Calculated properties

- Ru(CH₂CHCHCH₂)* → Ru(CH₂CHCCH₂)* + H* on Ru(101̄5): harmonic transition-state theory on rev-vdW-DF2 (remark: this method missed its lab check on barriers) log₁₀ of the forward rate constant kf (s⁻¹) at 200 °C 4.4, log₁₀ of the forward rate constant kf (s⁻¹) at 300 °C 5.9, log₁₀ of the forward rate constant kf (s⁻¹) at 400 °C 7.0, base-10 logarithm of the per-site reverse rate constant in s⁻¹ at 300 °C and unit coverages 6.1
- CH₃CHCH* → CH₃CCH* + H* on Mo(111): harmonic transition-state theory on optB88-vdW//rev-vdW-DF2 (remark: the same calculation in rev-vdW-DF2 missed its lab check on barriers) log₁₀ of the forward rate constant kf (s⁻¹) at 200 °C 8.7, log₁₀ of the forward rate constant kf (s⁻¹) at 300 °C 9.5, log₁₀ of the forward rate constant kf (s⁻¹) at 400 °C 10.1, base-10 logarithm of the per-site reverse rate constant in s⁻¹ at 300 °C and unit coverages 3.9